Simulation summary

compound & case & functional & remark & result \\
\hline
bare W(100) & one impact of a neutral 15 eV He atom, incident along the normal, on a line that passes 1.87 Å from W at the top and 0.60 Å from W 1.5 Å below the top, slab at 0 K, depths below the host's highest atom, negative above it & r2SCAN molecular dynamics & one trajectory, not a mean & projectile KE after 0.5 fs 14.85 eV; projectile KE after 2.9 fs 14.67 eV; projectile KE after 5.4 fs 14.24 eV; projectile KE after 7.9 fs 13.34 eV; projectile KE after 10.5 fs 11.71 eV; projectile KE after 13.4 fs 8.23 eV \\
monoclinic-phase HfO2(-111) without adsorbates & one impact of a neutral 25 eV He atom, incident along the normal, aimed at a point 0.1 Å from the highest Hf atom, on a line that passes 1.69 Å from O at the top and 0.10 Å from Hf 0.9 Å below the top, slab at 0 K, depths below the host's highest atom, negative above it & r2SCAN molecular dynamics & one trajectory, not a mean & projectile KE after 0.4 fs 25.00 eV; projectile KE after 2.2 fs 24.97 eV; projectile KE after 4.1 fs 24.79 eV; projectile KE after 6 fs 23.36 eV; projectile KE after 8.9 fs 0.15 eV; projectile KE after 11.4 fs 20.81 eV \\
Br-terminated Si(100)-(2×1) (one Br per dimer atom) & one impact of a neutral 5 eV H atom, incident along the normal, aimed at a point 0.1 Å from the highest Si atom, on a line that passes 0.77 Å from Br 2.1 Å above the top and 0.10 Å from Si at the top, slab at 0 K, at the moment of the greatest force on the projectile & r2SCAN molecular dynamics & the total energy wasn't well conserved; one trajectory, not a mean & projectile KE 0.79 eV \\
bare Pt(111) & one impact of a neutral 6.8 eV Xe atom, incident at 30° from the normal, on a line that passes 1.38 Å from Pt at the top and 1.69 Å from Pt at the top, slab at 0 K, depths below the host's highest atom, negative above it & r2SCAN molecular dynamics & one trajectory, not a mean & projectile KE after 118.7 fs 1.63 eV; projectile KE after 154.7 fs 2.32 eV; projectile KE after 190.7 fs 2.64 eV; projectile KE after 226.7 fs 2.72 eV; projectile KE after 298.7 fs 2.62 eV; projectile KE after 334.7 fs 2.58 eV \\
(0001) face of graphite & one impact of a neutral 30 eV Ar atom, incident along the normal, aimed at a point 0.1 Å from the highest C atom, on a line that passes 0.10 Å from C at the top and 1.36 Å from C at the top, slab at 0 K, depths below the host's highest atom, negative above it & r2SCAN molecular dynamics & one trajectory, not a mean & projectile KE after 1.1 fs 30.03 eV; projectile KE after 6.5 fs 29.79 eV; projectile KE after 12 fs 27.67 eV; projectile KE after 17.9 fs 18.48 eV; projectile KE after 22.5 fs 9.41 eV; projectile KE after 29.4 fs 1.91 eV \\